Computed values

formula; system; functional; remark; result
hydroxylated monoclinic HfO2(-111), with 2.3 terminal OH, 2.3 bridging OH and 2.3 H2O per nm²; "C atom (in C5H7O2; bonded to 3 H and C; C-C 1.49 Å) of reacted acetylacetone (enol) (split into C5H7O2 (on Hf) and H (on O)), coverage 0.76 per nm²"; HSE06 ΔSCF on r2SCAN+rVV10 geometries; "not checked against measurements; other products may be lower"; ΔE_B(C 1s) relative to C bound to 3 H and C (non-H neighbor at 1.50 Å) in the free Hacac molecule -1.33 eV
amorphous SiO2 surface with OH at an areal density of 4.1 nm⁻²; "C atom (in C7H9O2Si; bonded to H and 2 C; one of 5 alike) of the adsorbed product of the step O-SiPh(OMe)2* + H2O → O-SiPh(OH)(OMe)* + MeOH (earlier: SiPh(OMe)3 binds at O-H and loses OMe as MeOH), coverage 0.69 per nm²"; r2SCAN ΔSCF on r2SCAN+rVV10 geometries; "not checked against measurements; one small patch, and a learned potential made the glass; the surface is metastable, as it has a lower form; the product may have lower forms"; "core-level C 1s binding-energy shift (relative to C bonded to H and 2 C in gaseous SiPh(OMe)3, a mean over 2 such atoms) -0.31 eV; initial-state part of the C 1s shift (relative to C bonded to H and 2 C in gaseous SiPh(OMe)3, a mean over 2 such atoms) 0.29 eV; final-state (screening) part of the C 1s shift (relative to C bonded to H and 2 C in gaseous SiPh(OMe)3, a mean over 2 such atoms) -0.60 eV"
SiO2 on the polar planes of SiC (4H polytype); "C atom (bonded to 1 C at 1.56 Å and 3 Si at 1.91 to 1.94 Å; 1.7 Å from the defect's centre; 6.3 Å into the 4H-SiC from the interface at the Si face (0001) of 4H-SiC) at a Si vacancy (charge +1; spin moment 1 μB; 5.8 Å into the 4H-SiC from the interface at the Si face (0001) of 4H-SiC) in a stack"; PBEsol ΔSCF on HSE06 geometries; "atoms' shifts narrowly missed their lab check; one small model of the interface; the mean of any spin-split line; atoms move off their sites"; C 1s XPS peak shift toward higher binding energy relative to the mean line inside defect-free 4H-SiC 0.99 eV
hydroxylated α-Al2O3(0001), with 15.3 bridging OH per nm²; "C atom (bonded to 3 H and C; one of 4 alike) of intact adsorbed Ti(OEt)4, coverage 0.73 per nm²"; HSE06 ΔSCF on r2SCAN+rVV10 geometries; not checked against measurements; core-level C 1s binding-energy shift (relative to C bonded to 3 H and C in gaseous Ti(OEt)4) -0.78 eV
bare (-111) surface of monoclinic ZrO2; "C atom (in C3H9Si; bonded to 3 H and Si; one of 3 alike) of reacted SiMe3F (split into C3H9Si (on O) and F (on Zr)), coverage 0.75 per nm²"; PBEsol ΔSCF on r2SCAN+rVV10 geometries; "not checked against measurements; other products may be lower"; core-level C 1s binding-energy shift (relative to C bonded to 3 H and Si in gaseous SiMe3F) -0.98 eV